compound  space group  case  method  result
monoclinic Mg6Ga3Si2Ge  C2, #5  ε_biax = -2.4% in the (001) plane  LDA  density of states N(E) averaged over approximately EF ± 0.4 eV 0.211 states/eV per atom
tetragonal La2Lu4CuAg  I4mm, #107  -  AM05  density of states N(E) averaged over approximately EF ± 0.4 eV 1.327 states/eV per atom
Nb3V2Cr  P2/m  -  vdW-DF2  density of states N(E) averaged over approximately EF ± 0.4 eV 1.540 states/eV per atom
tetragonal BaSrCuO2Se  I4/mmm, #139  +1.5% (001) biaxial strain, out-of-plane dimension fixed  MS0  density of states N(E) averaged over approximately EF ± 0.4 eV 0.322 states/eV per atom
orthorhombic Zr6Ta3Ir2Rh  Cmmm, #65  ε_biax = +1.5% in the (100) plane  SG4  density of states N(E) averaged over approximately EF ± 0.4 eV 0.894 states/eV per atom; strain energy per atom 5.964 meV atom⁻¹; average of the two in-plane principal stresses (tension taken as positive) 3.414 GPa
tetragonal V3MoCu4Al4  I4mm, #107  -  r2SCAN+SOC  density of states N(E) averaged over approximately EF ± 0.4 eV 0.458 states/eV per atom; ΔH_mix relative to VCuAl (P4/nmm) and MoCuAl (P4/nmm) -5.237 meV atom⁻¹
AuSn  P2/m  -  r²SCAN  density of states N(E) averaged over approximately EF ± 0.4 eV 0.391 states/eV per atom
tetragonal La4AgAl  P4/mmm, #123  -  BLYP  density of states N(E) averaged over approximately EF ± 0.4 eV 1.246 states/eV per atom
monoclinic Sc6N3S2O  C2/m, #12  -  LDA  density of states N(E) averaged over approximately EF ± 0.4 eV 0.305 states/eV per atom
orthorhombic Zr2TaRu6In3  Cmmm, #65  -  HSE12  density of states N(E) averaged over approximately EF ± 0.4 eV 0.272 states/eV per atom
monoclinic Sn5GeSi3C3  Cm, #8  ε_biax = +2% in the (010) plane  r²SCAN  density of states N(E) averaged over approximately EF ± 0.4 eV 0.102 states/eV per atom; strain energy per atom 9.795 meV atom⁻¹; average of the two in-plane principal stresses (tension taken as positive) 3.689 GPa
tetragonal Zr4PtNi  P4/mmm, #123  -  r2SCAN+rVV10  density of states N(E) averaged over approximately EF ± 0.4 eV 0.704 states/eV per atom